{"compound": "α-cristobalite SiO2(101) with 4.9 single silanols per nm²", "system": "band of the umbrella of CH3 bonded to Si (3 modes per cell) at the reacting site before the step O-SiMe3* + Al2Me6 → O-Al2Me5* + SiMe4 (earlier: SiMe3(NMe2) binds at O-H and loses NMe2 as HNMe2), 1.6 nm² cell", "method": "r2SCAN+rVV10", "remark": "such values missed their lab check in r2SCAN+rVV10", "harmonic band position averaged over modes with intensities as weights [cm-1]": 1272, "vibrational wavenumber in the harmonic approximation with hydrogen exchanged for deuterium [cm-1]": 1013}
{"compound": "bare (0001)-oriented Ru", "system": "gain peak (mostly the C-O stretch of O bonded to C and Ru) in the infrared difference spectrum (after less before, reacting groups only, field normal to the surface, 20 cm-1 line width) of the step W(CO)5* → W(CO)4* + CO* (earlier: W(CO)6 dissociates at its bond to CO), slab model with a cell area of 1.0 nm²", "method": "r2SCAN+rVV10", "remark": "such values missed their lab check in r2SCAN+rVV10; the product may have lower forms", "ω_harm [cm-1]": 1534}
{"compound": "a-InGaZnO4 surface at a coverage of 6.9 OH/nm²", "system": "band of the symmetric C-H stretch of CH2 bonded to C and N (2 modes per cell) at the reacting site before the step O-SiH2(NEt2)* + H2O → O-SiH2(OH)* + HNEt2 (earlier: SiH2(NEt2)2 binds at O-H and loses NEt2 as HNEt2), slab model with a cell area of 1.2 nm²", "method": "r2SCAN+rVV10", "remark": "such values missed their lab check in r2SCAN+rVV10; one small patch, and a learned potential made the glass", "harmonic band position averaged over modes with intensities as weights [cm-1]": 2987, "anharmonic frequency (Morse estimate) [cm-1]": 2857, "vibrational wavenumber in the harmonic approximation with hydrogen exchanged for deuterium [cm-1]": 2177}
{"compound": "wurtzite gallium mononitride", "system": "Si-vacancy pair (SiGa–VGa), charge -1, C1 symmetry, local vibrational mode: the 2nd highest of 6 found about its light atoms, mostly of atoms other than the defect's Si", "method": "HSE06 at r2SCAN's lattice", "remark": "the defect has a further local mode, which wasn't calculated; may lie within the host's longitudinal optical band", "harmonic vibrational wavenumber [cm-1]": 767}
{"compound": "monoclinic HfO2", "space_group": "P21/c", "system": "Si on Hf's site next to Zr on Hf's site, charge -1, C1 symmetry, local vibrational mode: the 2nd highest of 2, mainly a stretch of O-Si", "method": "r²SCAN", "remark": "its lab check passed, but had no case like this; may lie within the host's longitudinal optical band", "harmonic vibrational wavenumber [cm-1]": 844, "ω_harm (defect ²⁸Si → ³⁰Si) [cm-1]": 839}
{"compound": "H-terminated Si(110) (apart from the reaction site)", "system": "band of the rock of SiH3 bonded to Si (2 modes per cell) at the reacting site after the step Si2H6(g) → Si2H5* + H* (at two bonded surface atoms (bare Si and bare Ge)), slab model with a cell area of 1.3 nm²", "method": "r2SCAN+rVV10", "remark": "the product may have lower forms", "harmonic band position averaged over modes with intensities as weights [cm-1]": 510, "vibrational wavenumber in the harmonic approximation with hydrogen exchanged for deuterium [cm-1]": 385}
{"compound": "OH-terminated α-Al2O3(0001) with 15.3 bridging OH nm⁻²", "system": "gain peak (mostly the antisymmetric C-H stretch of CH3 bonded to Al) in the infrared difference spectrum (after less before, reacting groups only, field normal to the surface, 20 cm-1 line width) of the step O-SiMe3* + AlMe3 → O-AlMe2* + SiMe4 (earlier: SiMe3(NMe2) binds at O-H and loses NMe2 as HNMe2), slab model with a cell area of 1.4 nm²", "method": "r2SCAN+rVV10", "remark": "such values missed their lab check in r2SCAN+rVV10; the product may have lower forms", "ω_harm [cm-1]": 3064}
{"compound": "2H-tungsten(IV) sulfide", "system": "N at the S position (NS), 2H polytype, at the measured lattice, charge -1, C3v symmetry, local vibrational mode: the highest of 3", "method": "HSE06", "harmonic vibrational wavenumber [cm-1]": 611}
{"compound": "bare (111)-oriented Al", "system": "band of the rock of CH3 bonded to N (mixed with the antisymmetric N-C stretch of CH3 bonded to N; the 3rd highest in wavenumber of 3 such; 7 modes per cell) at the reacting site after the step Hf(NMe2)4 → Hf(NMe2)3* + NMe2*, slab model with a cell area of 1.1 nm²", "method": "rev-vdW-DF2", "remark": "such values missed their lab check in r2SCAN+rVV10; the product may have lower forms", "harmonic band position averaged over modes with intensities as weights [cm-1]": 1041}
{"compound": "bare (110)-oriented Mo", "system": "band of the C-H stretch of CH3 bonded to C (the lower in wavenumber of 2 such; one mode per cell) at the reacting site after the step ZnEt2 → ZnEt* + Et*, slab model with a cell area of 1.1 nm²", "method": "r2SCAN+rVV10", "remark": "such values missed their lab check in r2SCAN+rVV10; the product may have lower forms", "ω_harm [cm-1]": 2348, "anharmonic frequency (Morse estimate) [cm-1]": 2217, "vibrational wavenumber in the harmonic approximation with hydrogen exchanged for deuterium [cm-1]": 1714}
{"compound": "β-Si3N4(0001) with 6.0 NH2/nm² and 6.0 NH/nm²", "system": "band of the bend of CH bonded to two C (the 6th highest in wavenumber of 9 such; one mode per cell) at the reacting site after the step N-H* + SiPh(OMe)3 → N-SiPh(OMe)2* + MeOH, slab model with a cell area of 1.5 nm²", "method": "rev-vdW-DF2", "remark": "such values missed their lab check in r2SCAN+rVV10; the product may have lower forms", "ω_harm [cm-1]": 900}
{"compound": "fully OH-covered Si-face 4H-SiC(0001) surface (one OH on each surface Si)", "system": "band of the Si-O stretch of OH bonded to Si (the higher in wavenumber of 2 such; one mode per cell) at the reacting site after the step O-H* + Hf(NMe2)4 → O-Hf(NMe2)3* + HNMe2, slab model with a cell area of 1.0 nm²", "method": "rev-vdW-DF2", "remark": "an idealized termination; the product may have lower forms", "ω_harm [cm-1]": 883}